DFT results

Calculations on near-interfacial N_i defect in a SiO₂/Si₃N₄ stack (1.1 Å into the amorphous SiO2 from interface 2, bonded to 1 N + 1 Si at charge +1, bonded to 3 Si at charge -3) with TASK (remark: one site in one model; a metastable level in HSE06; includes a wider rearrangement of the stack; the defect moves or rebonds away from this site; not converged with the cell's size; an unsure charge correction; the same calculation in HSE06 missed its lab check) yield a Fermi level above the amorphous Si₃N₄ VBM at which charge states -2 and -3 have equal formation energy of 1.70 eV.

Calculations on hydrogen interstitial near the heterointerface of an amorphous Al₂O₃ film on amorphous Si₃N₄ (4.6 Å into the amorphous Al2O3 from interface 1, bonded to 1 O at charge +1, bonded to 1 Al at charge -1) with HISS (remark: one site in one model; a metastable level in HSE06; the H stays a proton, with its electrons on the stack's own atoms; the same calculation in HSE06 missed its lab check) yield a Fermi level above the amorphous Si₃N₄ VBM at which charge states 0 and -1 have equal formation energy of 0.18 eV.